Simulation summary

HfO₂ (amorphous, 6.7 surface OH per nm²), F atom (bonded to Hf, and to Hf of the surface; one of 3 alike) of intact adsorbed HfF4, surface coverage 0.84 nm⁻² | HSE06 ΔSCF on r²SCAN+rVV10 geometries (remark: its lab check passed, but had no case like this; one small patch, and a learned potential made the glass) | core-level F 1s binding energy (from the vacuum level of the adsorbate-free surface, calibrated to one measured line): 689.30 eV
monoclinic zirconia, carbon incorporated on the oxygen sublattice adjacent to carbon incorporated on the oxygen sublattice, charge +2, on the O site with 3 Zr at 2.05 to 2.16 Å, atom: C with 1 C at 1.25 Å and 3 Zr at 2.38 to 2.72 Å, part of the defect | r²SCAN ΔSCF (remark: such values missed their lab check) | initial-state part of the C 1s shift (relative to interstitial C at charge +4): -7.14 eV
gaseous Se(SH), name: (sulfanyl)selenium | ωB97M-V//ωB97X-D3(BJ) (remark: not checked against measurements) | vertical ionization energy: 9.11 eV | vertical electron affinity: 1.78 eV | adiabatic electron affinity: 1.93 eV | anion vertical detachment energy: 2.01 eV
amorphous ternary oxide containing gallium and zinc in a mole ratio of 1 to 1, Zn atom (neighbours O at 2.03, 2.03, 2.03 and 2.18 Å; H at 1.81 Å; nearest metal Ga at 3.03 Å; 1.81 Å from the defect) at interstitial H (charge 0; as H on metal; nearest metals Zn at 1.7 Å, Zn at 1.8 Å, Ga at 3.2 Å, Ga at 3.3 Å and Ga at 3.3 Å) | LAK on r²SCAN geometries (remark: a learned potential made the glass; the structure isn't a minimum in HSE06; the isotropic part lacks core polarization; this form is never the stable one in HSE06) | isotropic ⁶⁷Zn hyperfine coupling: 4.7 MHz | principal ⁶⁷Zn hyperfine value (smallest in size): -0.1 MHz | principal ⁶⁷Zn hyperfine value (middle in size): -5.1 MHz | principal ⁶⁷Zn hyperfine value (largest in size): 19.3 MHz